DFT results

Pb4SO7 [R3, No. 146]; PBEsol (remark: doubtful: the cell and its end members may not have kept one structure); excess enthalpy over a mechanical mixture of Pa-3 PbO2 and Pa-3 PbS2 121.1 meV atom⁻¹